DFT results

amorphous In-Ga-O with In:Ga = 1:1, O atom (neighbours Ga at 1.88 Å (which has 5 O), In at 2.14 Å (6 O), In at 2.35 Å (6 O), In at 2.50 Å (6 O)), quenched sample #2, defects: none, rearranged to lower energy, broadening: 1 eV, energy calibration: measured ZnO peak by r²SCAN with half a core hole (remark: such values missed their lab check; a learned potential made the glass) → onset of the O K-edge absorption (where the cross-section reaches 0.25 Mb) 531.55 eV, centroid of the O K-edge absorption (over 528 to 548 eV) 538.76 eV, peak energy of the O K-edge absorption (1st of 3 peaks) 533.9 eV, peak energy of the O K-edge absorption (2nd of 3 peaks) 539.3 eV, peak energy of the O K-edge absorption (3rd of 3 peaks) 546.1 eV